First-principles data

crystal  system  theory  remark  result
In₂O₃ (Ia-3) doped with cerium to 9.5×10²⁰ cm⁻³ (3.12% of the indium sites)  periodic array of neutral dopants, site beside 6 O, at the undoped r2SCAN lattice, site symmetry 2, no spin-orbit coupling  LAK on r2SCAN geometries  the same calculation in HSE06 missed its lab check; another form is close in energy, and other methods may prefer it; dopant states pin the Fermi level, so the carrier count is an estimate  rise of the absorption edge (undoped host with as many electrons in rigid bands) 0.673 eV; optical effective mass (undoped host with as many electrons in rigid bands) 0.313 m_e; unscreened plasma energy (undoped host with as many electrons in rigid bands) 1.21 eV
Zn2SnO4 (P4122) with Hf on 6.25% of the Zn sites (1.5×10²¹ cm⁻³)  periodic array of neutral dopants, site beside 6 O, at the undoped r2SCAN lattice, site symmetry 2, no spin-orbit coupling  LAK on r2SCAN geometries  the same calculation in HSE06 missed its lab check; another form is close in energy, and other methods may prefer it  rise of the absorption edge (undoped host with as many electrons in rigid bands) 1.902 eV; optical effective mass (undoped host with as many electrons in rigid bands) 0.575 m_e; unscreened plasma energy (undoped host with as many electrons in rigid bands) 2.72 eV
CdTe (F-43m) with N on 6.25% of the Te sites (9.0×10²⁰ cm⁻³)  periodic array of neutral dopants, at the undoped r2SCAN+rVV10 lattice, no spin-orbit coupling  TASK on r2SCAN geometries  the same calculation in HSE06 missed its lab check  rise of the absorption edge (undoped host with as many holes in rigid bands) 0.362 eV; optical effective mass (undoped host with as many holes in rigid bands) 0.640 m_e; unscreened plasma energy (undoped host with as many holes in rigid bands) 1.39 eV
ZnSe (F-43m) with Al on 6.25% of the Zn sites (1.4×10²¹ cm⁻³)  periodic array of neutral dopants, at the undoped r2SCAN lattice, no spin-orbit coupling  HSE06 on r2SCAN geometries  this method missed its lab check; the sampled k-points may miss some valleys  rise of the absorption edge (undoped host with as many electrons in jellium) 1.495 eV; optical effective mass (undoped host with as many electrons in jellium) 0.388 m_e; unscreened plasma energy (undoped host with as many electrons in jellium) 2.21 eV